DFT results

ruthenium monosilicide [No. 221], glide on (112) with slip vector 1/2[11-1] / r2SCAN (remark: not checked against measurements) / greatest restoring stress (relaxed only along the normal) 21.22 GPa / fault energy after the whole slip (relaxed only along the normal) 1884 mJ/m²
gas-phase reaction BH2(NH2) → BH(NH2) + H / a collision-limit estimate on r2SCAN-D4//PBE0-D3(BJ) (remark: not checked against measurements) / log10 of an upper bound on the high-pressure rate constant in s⁻¹ (200 °C) -29.5 / log10 of an upper bound on the high-pressure rate constant in s⁻¹ (300 °C) -21.4 / log10 of an upper bound on the high-pressure rate constant in s⁻¹ (400 °C) -15.6
α-Al2O3 [R-3c], Y on Al's site, net spin 1 μB at charge +1 and 0 μB at charge 0 / r2SCAN (remark: one charge would lose its carrier to a band; depends on the cell's size; from an extrapolated curve; such values missed their lab check) / relaxation energy (charge +1, from the geometry of charge 0) 0.45 eV / Huang Rhys factor (charge +1, from the geometry of charge 0) 5.2
the reaction SiH3Cl* → SiH2Cl* + H* on Si-terminated PtSi(011) (axes b < a < c) / harmonic transition-state theory on RPBE//rev-vdW-DF2 (remark: the reactant is unbound in this method, so this means little) / log10 of the forward rate constant in s⁻¹ (200 °C) 8.2 / log10 of the forward rate constant in s⁻¹ (300 °C) 8.8 / log10 of the forward rate constant in s⁻¹ (400 °C) 9.2
Sr-doped m-HfO2 (P21/c), 3.12 cat% Sr, with 1.56% compensating O vacancies, clamped to the polar phase's (001) plane at +1% biaxial strain, in its own lowest orientation, one quasi-random Hf31SrO63 cell / r2SCAN (remark: not checked against measurements) / shortest edge of the pseudocubic cell 5.086 Å / middle edge of the pseudocubic cell 5.253 Å / longest edge of the pseudocubic cell 5.312 Å
B-Nb2O5 [C2/c], interstitial Cl, in the growth that favours it most, with chemical potentials relative to the elements of -1.2 eV for Cl / r2SCAN with HSE06 band edges (remark: a lower state may be missing; an unsure finite-size correction; not checked against measurements) / formation energy with Fermi level at valence band top (charge +5) -3.85 eV / formation energy with Fermi level at valence band top (charge +4) -1.82 eV
dehydrated a-SiO2 (strained, exposed Si sites, 1.4 free OH nm⁻²), C atom (bonded to 3 H and C; 1.8 Å above the adsorbate-free surface's top heavy atom) of intact adsorbed Hf(MeCp)2Me(OMe), coverage 0.69 per nm² / PBEsol ΔSCF on r2SCAN+rVV10 geometries (remark: not checked against measurements; one small patch, and a learned potential made the glass; the surface is metastable, as it has a lower form) / core-level C 1s binding-energy shift (relative to C bonded to 3 H and C in gaseous Hf(MeCp)2Me(OMe)) -0.13 eV
the reaction SiHCl2* → SiCl2* + H* on Si-terminated C54-TiSi2(111) / harmonic transition-state theory on r2SCAN+rVV10//rev-vdW-DF2 (remark: the same calculation in rev-vdW-DF2 missed its lab check on barriers) / log10 of the forward rate constant in s⁻¹ (200 °C) 10.6 / log10 of the forward rate constant in s⁻¹ (300 °C) 11.1 / log10 of the forward rate constant in s⁻¹ (400 °C) 11.4 / log10 of the backward rate constant in s⁻¹ (300 °C, per site at unit coverages) 9.6